HSE06-D3(BJ)//r2SCAN+rVV10 predicts that the reaction Cl* + H* → HCl(g) (recombinative desorption) with one atom from each of two neighbouring top atoms that aren't dimerised (SiH-Cl and SiH-H) on otherwise H-saturated Si(001)-2×1 with in-plane strain ε∥ = −1.5% (2.29 nm² surface cell) (remark: r2SCAN+rVV10 missed its lab check on barriers; a lower path may exist) has an activation energy barrier (E$_a$) of 2.15 eV and a reverse activation barrier measured from the adsorbed final state of 1.42 eV. HSE06-D3(BJ)//r2SCAN+rVV10 predicts that the reaction O-Hf(OMe)3* + H2S → O-Hf(OMe)2(SH)* + MeOH (co-reactant's ligand exchange; following O-H* + Hf(OMe)4 → O-Hf(OMe)3* + MeOH; the grafted Hf is bonded to one O and one OH of the surface) on SiO$_2$(101) surface (α-cristobalite) bearing 4.9 OH/nm² as single silanols (1.63 nm² surface cell) (remark: r2SCAN+rVV10 missed its lab check on barriers) has an activation barrier from the adsorbed state of 0.22 eV, a transition state energy with respect to the isolated reactants of -0.19 eV, a reverse activation barrier measured from the adsorbed final state of 0.41 eV and an overall reaction barrier, maximum energy rise from any state to a subsequent state, including product desorption of 0.79 eV.